DFT results

Within r²SCAN, an O atom (bonded to 2 In, 1 Ga and 1 Zn at 1.92 to 2.37 Å) in amorphous InGaZnO4 generated with a cooling rate of 270 K/ps (defect-free, melt-quenched sample 8) (remark: such values missed their lab check; a learned potential made the glass; the sign means little, as η is near 1) is found to have a ¹⁷O C_Q of -2.40 MHz and an asymmetry ηQ of the quadrupole coupling tensor of 0.94.